Calculations on Sc<sub>3</sub>PtIn<sub>2</sub> (space group Cmmm, #65) with r2SCAN yield a bare intraband plasma frequency ħω_p of 2.88 eV, an unscreened plasma energy (minimum over polarisation directions) of 2.47 eV, an energy of the lowest plasmon mode of 12.44 eV, a fraction of incident sunlight absorbed by an opaque specimen of 46 %, a T<sub>vis</sub> of a 10 nm film of 26 % and a width of the photon-energy range with hyperbolic dispersion of 0.00 eV.
With r2SCAN, we obtain for Y3RhPt2Sn3 (space group P-62m) a bare intraband plasma frequency ħω_p of 3.65 eV, an unscreened plasma energy (minimum over polarisation directions) of 2.70 eV, an energy of the lowest plasmon mode of 14.75 eV, a fraction of incident sunlight absorbed by an opaque specimen of 51 %, a T<sub>vis</sub> of a 10 nm film of 24 % and a width of the photon-energy range with hyperbolic dispersion of 0.02 eV.
With r2SCAN, we obtain for Pd5In (space group Cmmm) a bare intraband plasma frequency ħω_p of 5.17 eV, an unscreened plasma energy (minimum over polarisation directions) of 4.62 eV, a plasmonic figure of merit −ε′/ε″ at 633 nm of 0.59, a fraction of incident sunlight absorbed by an opaque specimen of 32 %, a T<sub>vis</sub> of a 10 nm film of 27 % and a width of the photon-energy range with hyperbolic dispersion of 0.00 eV.
Calculations on Sc5Pd2 (space group Cccm) with r2SCAN yield a bare intraband plasma frequency ħω_p of 2.20 eV, an unscreened plasma energy (minimum over polarisation directions) of 1.89 eV, an energy of the lowest plasmon mode of 11.88 eV, a plasmonic figure of merit −ε′/ε″ at 633 nm of 0.18, a fraction of incident sunlight absorbed by an opaque specimen of 46 % and a T<sub>vis</sub> of a 10 nm film of 31 %.
With r2SCAN, we obtain for CrMnNi2 (space group I-4m2) a bare intraband plasma frequency ħω_p of 3.73 eV, an unscreened plasma energy (minimum over polarisation directions) of 3.38 eV, an energy of the lowest plasmon mode of 12.34 eV, a fraction of incident sunlight absorbed by an opaque specimen of 41 %, a T<sub>vis</sub> of a 10 nm film of 14 % and a width of the photon-energy range with hyperbolic dispersion of 0.00 eV.
With r2SCAN, we obtain for marcasite-type cobalt diarsenide a bare intraband plasma frequency ħω_p of 3.15 eV, an unscreened plasma energy (minimum over polarisation directions) of 2.20 eV, an energy of the lowest plasmon mode of 0.92 eV, a photon-energy span of the clear window above the plasmon of 0.04 eV, a fraction of incident sunlight absorbed by an opaque specimen of 53 % and a T<sub>vis</sub> of a 10 nm film of 22 %.
With r2SCAN, we obtain for TiPd<sub>8</sub>Al<sub>2</sub> (space group C2/m, #12) a bare intraband plasma frequency ħω_p of 3.54 eV, an unscreened plasma energy (minimum over polarisation directions) of 3.20 eV, a plasmonic figure of merit −ε′/ε″ at 633 nm of 0.17, a fraction of incident sunlight absorbed by an opaque specimen of 36 %, a T<sub>vis</sub> of a 10 nm film of 15 % and a width of the photon-energy range with hyperbolic dispersion of 0.00 eV.
Calculations on Ca<sub>2</sub>MgNi<sub>4</sub>P<sub>3</sub> (space group P-4m2, #115) with r2SCAN yield a bare intraband plasma frequency ħω_p of 3.94 eV, an energy of the lowest plasmon mode of 16.72 eV, a plasmonic figure of merit −ε′/ε″ at 633 nm of 0.18, a fraction of incident sunlight absorbed by an opaque specimen of 45 %, a T<sub>vis</sub> of a 10 nm film of 40 % and a width of the photon-energy range with hyperbolic dispersion of 0.00 eV.